DFT results

r2SCAN shifted to the HSE06 gap run on RuMnTiSb (F-43m, No. 216) finished: direct absorption at 589 nm = 4.3 per μm, efficiency of an ideal solar cell 0.5 μm thick by direct absorption = 11.6 %